At the SevenNet-l3i5 (machine-learned potential) level, Zr2Ni8AgGa (R3m) (-3% biaxial strain in the (0001) plane, other dimensions held) shows an energy relative to the unstrained cell of 35.82 meV/atom and a mean in-plane stress, positive in tension of -15.80 GPa.
At the r2SCAN level, Cs2PtI6 (Fm-3m, No. 225) (+1.2% biaxial strain in the (001) plane) shows an energy relative to the unstrained cell of 0.497 meV/atom and a mean in-plane stress, positive in tension of 0.159 GPa.
At the PET-OMAD-S+D3(BJ) (machine-learned potential) level, HfTiBr5Cl3 (P1, No. 1) (+3% biaxial strain in the (001) plane) shows an energy relative to the unstrained cell of 4.675 meV/atom and a mean in-plane stress, positive in tension of 0.858 GPa.
At the PET-OMat-S (machine-learned potential) level, ZrGeSi (C2/c, No. 15) (-3.6% uniaxial strain along [001], other dimensions held) shows an energy relative to the unstrained cell of 20.46 meV/atom and a uniaxial stress, positive in tension of -10.74 GPa.